Calculated properties

Crystal	Space group	System	Method	Remark	Result
Cu	Fm-3m	ordered alloy with Nb on 1 of 16 Cu sites, neutral Cu15Nb cell of symmetry Im-3m, in tension along [110], other stresses relaxed	PBEsol	-	true tensile stress at 1% strain 1.27 GPa; true tensile stress at 2.5% strain 2.74 GPa; true tensile stress at 5% strain 4.11 GPa; true tensile stress at 6.2% strain 4.37 GPa; true tensile stress at 6.8% strain 4.42 GPa; true tensile stress at 7.5% strain 4.35 GPa
reaction Ru(CH2CHCHCH2)(PhEt)* → Ru(CH2CHCHCH)(PhEt)* + H* on Ru(0001) precovered with 7.5 O per nm²	-	1.59 nm² cell, PhEt: ethylbenzene	optB88-vdW//rev-vdW-DF2	the same calculation in rev-vdW-DF2 missed its lab check on clean surfaces' barriers; the barrier may be far too high, as the path may not begin at the reactant's lowest pose	ETS − E(gas-phase reactant) -1.52 eV; ETS(covered) − ETS(clean), both relative to the gas phase 1.34 eV
bulk CuBr	F-43m	etch reaction CuBr(s) + 2 PMe3(g) → CuBr(PMe3)2(g)	HSE06-D3(BJ)//r2SCAN+rVV10	only r2SCAN+rVV10 has a lab check's verdict	overall ΔE per removed atom -0.59 eV
bare β-Si3N4 (0001) surface	-	surface Si atom (bonded to 3 N, and to C of the adsorbate; 0.1 Å below the adsorbate-free surface's top heavy atom) beside the adsorbed product of the step AlMe2(OiPr) → AlMe(OiPr)* + Me*, adsorbed at an areal density of 0.67/nm²	r2SCAN+rVV10	the surface is metastable, as it has a lower form; the product may have lower forms	min. Si-N bond distance 1.70 Å; d_max(Si–N) 1.83 Å; bond length between surface Si and adsorbate C 1.84 Å
the gas-phase dissociative ionization e⁻ + Mg(SiMe3)2 → Mg(SiMe3)⁺ + SiMe3 + 2 e⁻	-	-	PBE0-D3(BJ)//ωB97X-D3(BJ)	not checked against measurements	0 K thermochemical threshold energy 7.96 eV
GaN	-	Cu_{Ga}, zero charge, 2 unpaired e⁻, directional avg.	PBEsol (partly with r2SCAN force constants) + T-matrix and Boltzmann transport	the same calculation in r2SCAN missed its lab check; leaves out scattering by the defect's spin or reorientation; rough, as its electronic state depends on the k-points; sensitive to a small gap between the defect's levels	defect density threshold for 10% suppression of κph at T = 300 K 2.1e+18 cm^-3; defect density threshold for 50% suppression of κph at T = 300 K 3.8e+19 cm^-3
aqueous-phase [Bi(SO4)(OH)(H2O)5]	-	distorted pentagonal bipyramidal, singlet, ligand bound by 1 sulfuryl O; ligand, in any protonation state: sulfate	B3LYP-D4/C-PCM with no outer waters	-	bond length from Bi to the sulfuryl O of the ligand 2.361 Å; length of the Bi–O(H) bond 2.144 Å; shortest bismuth–water bond length 2.467 Å; longest Bi–water bond distance 2.821 Å
the reaction CHCCHO* → CHCCO* + H* on Rh(100)	-	-	harmonic transition-state theory on r2SCAN+rVV10//rev-vdW-DF2	the same calculation in rev-vdW-DF2 missed its lab check on barriers	log10(kf/s⁻¹) at 200 °C 4.3; log10(kf/s⁻¹) at 300 °C 6.1; log10(kf/s⁻¹) at 400 °C 7.3; common logarithm of the rate constant of the back reaction in s⁻¹ per site, at 300 °C and unit coverages 4.1; log₁₀ of the surface reaction probability per collision from the gas phase at 300 °C 0.0
anatase TiO2 (I41/amd) doped with Cl on 0.781% of the O sites (4.6×10²⁰ cm⁻³)	-	periodic neutral doping, host r2SCAN lattice, single mirror plane at the site, without spin-orbit coupling	TASK on r2SCAN geometries	the same calculation in HSE06 missed its lab check; another form is close in energy, and other methods may prefer it	computed dopant-induced band-gap change ΔEg between host-derived band edges 0.057 eV
orthorhombic Si2N2O	Cmc21	P_{Si}–P_{Si}, charge -1, spin 1/2, about C1 symmetry, nucleus: P with 1 O at 1.62 Å and 1 N at 1.73 Å, part of the defect and with the most spin	PBEsol on HSE06 geometries	this charge is never the stable one	integrated spin magnetization in the atom's Voronoi volume 0.644 electrons
amorphous oxide with a metal composition of In:Ga:Zn = 2:3:1	-	Ga atom (bonded to 4 O; 3.54 Å from the defect) at an O vacancy holding one H (charge -1; as H on metal; the missing O was bonded to 1 In and 2 Ga; nearest metals Ga at 1.7 Å, In at 1.8 Å, Ga at 2.1 Å, Ga at 3.0 Å and Ga at 3.5 Å)	r2SCAN	such values missed their lab check; a learned potential made the glass; the structure isn't a minimum in HSE06; metals trap two of the electrons, and in HSE06 such forms are almost never as stable as charge +1; includes a lasting rearrangement of the glass	gallium-71 quadrupolar coupling C_Q -14.0 MHz; ηQ 0.57
hexagonal GeO2	-	N_{O}, total spin moment of 2 μB in the +1 charge state and 1 μB in the 0 charge state	HISS	the same atoms are lower as another defect; such values missed their lab check	0 K emission peak width (FWHM) for capture of a CBM electron by the +1 charge state 0.62 eV
transition state in the aqueous cleavage of the Ge-Ge bond of GeH(GeH3)(OH)-GeH3 (a cluster model of germanium) by acid hydrolysis with H3O⁺	-	3 further explicit waters, etchant at 1 mol/L, direct path with no adduct; at this point: Ge-O forms, Ge-Ge breaks and H transfer	ωB97M-V/SMD//B3LYP-D4	-	Wiberg index of the scissile Ge–Ge bond to the leaving group 0.12; central Ge atomic charge (IAO) 0.97 e; IAO partial charge of the leaving germanium atom -0.33 e; Wiberg bond index (WBI) for the incipient Ge–O bond 0.63
AlN	-	Sr_{Al}, total spin moment of 2 μB in the +1 charge state and 1 μB in the 0 charge state	HISS	-	mass-weighted atomic displacement between the relaxed +1 and 0 charge states 1.93 amu^½ Å; maximum atomic displacement between charge states +1 and 0 0.15 Å
m-ZrO2	-	Tc_{Zr}, charge 0, spin 3/2, about C1 symmetry, nucleus: Zr with 7 O at 2.05 to 2.26 Å, 3.19 Å from the atom with the most spin	PBEsol on HSE06 geometries	hardly checked against measurements for such a metal; the isotropic part lacks core polarization	anisotropic component (A∥ − A_iso)/2 of the ⁹¹Zr hyperfine tensor -0.70 MHz
Si3N4/GaN system (polar GaN orientations)	-	Si dangling bond (backed by three N) (charge 0; spin moment 1 μB; 5.1 Å into the amorphous Si3N4 from the interface at the N face (000-1) of GaN; nearest its centre are Si at 0.0 Å, N at 1.7 Å and N at 1.7 Å) in a stack	PBEsol on HSE06 geometries	atoms' shifts narrowly missed their lab check; one small model of the interface	initial-state Si 2p XPS shift produced by the defect at a single atomic site 3.0 Å from its center 0.03 eV; initial-state N 1s XPS shift produced by the defect at a single atomic site 3.0 Å from its center 0.01 eV; initial-state N 1s XPS shift produced by the defect at a single atomic site 3.1 Å from its center 0.02 eV; mean initial-state Si 2p core-electron binding energy shift (ΔCEBE) induced by the defect on 2 atoms lying 3.1 Å from its centre -0.01 eV; initial-state N 1s XPS shift produced by the defect at a single atomic site 3.4 Å from its center 0.03 eV; initial-state N 1s XPS shift produced by the defect at a single atomic site 3.5 Å from its center -0.01 eV
Ti-site In in amorphous TiSi	-	averaged over the different sites	RPBE on r2SCAN geometries	not checked against measurements; a learned potential made the glass; some hops differ from the host atom's; sites were chosen for an easy hop of the host's atom	dopant–vacancy pair binding energy, adjacent Ti vacancy, positive if attractive 0.24 eV
model 3 of the SiO2/Si(001) interface	-	Si dangling bond (backed by three Si, a centre of the Pb family) near the interface, 0.9 Å into the Si from interface 1, total charge 0, reaction: Si-H + H2O → Si-OH + H2	r2SCAN+rVV10	one path at one site in one model; the reactants have a lower arrangement; not checked against measurements	forward barrier height 1.27 eV; reaction energy (negative = exothermic) -0.51 eV
am-Ta2O5 with a surface OH concentration of 4.7 per nm²	-	Al atom (in AlCl2; bonded to 2 Cl, and to 3 O of the surface) of the adsorbed product of the step O-H* + AlCl3 → O-AlCl2* + HCl, adsorbed at an areal density of 0.79/nm²	PBEsol ΔSCF on r2SCAN+rVV10 geometries	not checked against measurements; one small patch, and a learned potential made the glass; the surface is metastable, as it has a lower form; the product may have lower forms	Al 2p3/2 BE shift from Al with 3 bonded Cl neighbors in AlCl3 vapor -3.48 eV
gaseous Cu(acac)(C2H4)	-	name: (acetylacetonato)(ethylene)copper	G0W0@ωB97X-D3(BJ)//ωB97X-D3(BJ)	not checked against measurements	EB of occupied level 13 (numbered from the HOMO, degenerate levels grouped) 14.2 eV; EB of occupied level 14 (numbered from the HOMO, degenerate levels grouped) 14.7 eV; EB of occupied level 15 (numbered from the HOMO, degenerate levels grouped) 15.0 eV; EB of occupied level 16 (numbered from the HOMO, degenerate levels grouped) 15.1 eV; EB of occupied level 17 (numbered from the HOMO, degenerate levels grouped) 15.8 eV; EB of occupied level 18 (numbered from the HOMO, degenerate levels grouped) 16.0 eV
α-Al2O3	R-3c	C on Al's site next to a vacancy of Al, charge 0, spin 1, about C1 symmetry, nucleus: C with 3 O at 1.28 to 1.29 Å, part of the defect, 6.87 Å from the atom with the most spin	r2SCAN on HSE06 geometries	the ground state is unsure	integrated spin magnetization in the atom's Voronoi volume -0.001 electrons
gaseous Pd(O2CH)	-	name: (formato)palladium	binary-encounter-Bethe (BEB) theory on G0W0 levels//ωB97X-D3(BJ)	not checked against measurements	kiz (Maxwellian, Te = 2 eV) 3.5e-16 m³/s; kiz (Maxwellian, Te = 3 eV) 2.7e-15 m³/s; kiz (Maxwellian, Te = 5 eV) 1.7e-14 m³/s; kiz (Maxwellian, Te = 10 eV) 8.3e-14 m³/s
the gas-phase protolysis SiF3I + HI → SiF2I2 + HF	-	-	transition-state theory with Eckart tunneling on ωB97M-V//ωB97X-D3(BJ)	this method missed its lab check on rates	log10 per-collision reaction probability (HPL, 100 °C) -28.6; log10 per-collision reaction probability (HPL, 200 °C) -23.3; log10 per-collision reaction probability (HPL, 300 °C) -19.9; log10 per-collision reaction probability (HPL, 400 °C) -17.5
near-interface C interstitial in nitrided SiO2/4H-SiC on the polar faces	-	5.6 Å into the amorphous SiO2 from interface 1, the Si face, (0001), of 4H-SiC against nitrided SiO2, bonded to 1 O + 1 Si at charge +2, bonded to 1 O + 2 Si at charge -1	HSE06	one site in one model; one charge is only metastable; includes a wider rearrangement of the stack; this method missed its lab check	vertical (+1 → 0) level relative to the valence band maximum of 4H-SiC 1.02 eV; relaxation energy after the vertical transition from charge +1 to 0 1.19 eV; ΔQ between the relaxed geometries of charge states +1 and 0 1.7 amu^½ Å
O interstitial near the a-Al2O3/β-Ga2O3(-201) interface	-	0.7 Å into the β-Ga2O3 from interface 1, bonded to 3 Ga at charge +1, bonded to 3 Ga at charge -2	TASK	one site in one model; the defect moves or rebonds away from this site; not converged with the cell's size; its depth differs with its charge; the same calculation in HSE06 missed its lab check	defect effective U parameter centered on charge state -1 -0.64 eV
tetragonal ordered Mg0.5Zn0.5Se	P-4m2	K_{i}, chemically ordered alloy	r2SCAN+rVV10	-	QTAIM charge of the K atom with the defect in the +1 charge state 0.66 e; QTAIM charge of the K atom with the defect in the 0 charge state 0.77 e
the reaction SiH3N(CH3)2* → SiH2N(CH3)2* + H* on Si-terminated tetragonal MoSi2(112) precovered with 2.4 (CH3)3CN per nm²	-	1.65 nm² cell	RPBE//rev-vdW-DF2	-	ETS − E(gas-phase reactant) 2.12 eV
hafnon (HfSiO4)	-	N_{O}–Si_{Hf}, charge -2, spin 1/2, about C1 symmetry, nucleus: Hf with 7 O at 2.12 to 2.29 Å and 1 N at 2.15 Å, 3.05 Å from the atom with the most spin	DD-PBE0 on HSE06 geometries	the isotropic part lacks core polarization	¹⁷⁷Hf isotropic hyperfine parameter a_iso 7.81 MHz; ¹⁷⁷Hf anisotropic hyperfine parameter b (A∥ = a + 2b) -0.24 MHz
transition state of the gas-phase silylation Co(tmeda)Cl2 + SiH2Cl2 → Co(SiHCl2)(tmeda)Cl + HCl	-	quartet path; tmeda: tetramethylethylenediamine	ωB97X-D3(BJ)	-	excess of spin-up over spin-down electrons on the first reactant's atoms 2.93
a-InGaZnO4 (cooling rate 3 K/ps)	-	O atom (bonded to 2 Ga and 1 Zn; to 1 In, 2 Ga and 1 Zn without the defect; 2.53 Å from the defect) at an O vacancy (charge +2; the missing O was bonded to 1 Ga and 2 Zn; nearest metals Zn at 2.1 Å, Ga at 2.1 Å, Zn at 2.9 Å, In at 2.9 Å and Ga at 3.1 Å)	HSE06 on r2SCAN geometries	such values missed their lab check; a learned potential made the glass; includes a lasting rearrangement of the glass	¹⁷O quadrupole coupling C_Q (eQV_zz/h) 6.67 MHz
gaseous Ni(CO)	-	name: carbonylnickel	binary-encounter-Bethe (BEB) theory on G0W0 levels//ωB97X-D3(BJ)	not checked against measurements	total ionization cross section at an incident electron energy of 50 eV 7.42 Å²; total ionization cross section at an incident electron energy of 70 eV 8.18 Å²; total ionization cross section at an incident electron energy of 100 eV 8.50 Å²; total ionization cross section at an incident electron energy of 200 eV 7.78 Å²; total ionization cross section at an incident electron energy of 500 eV 5.34 Å²; total ionization cross section at an incident electron energy of 1000 eV 3.49 Å²
cubic WN	Pm-3m	Sn_{i}	RPBE on r2SCAN geometries	not checked against measurements; it pushes an atom of W off its site	heat of solution of Sn from bulk tin 4.88 eV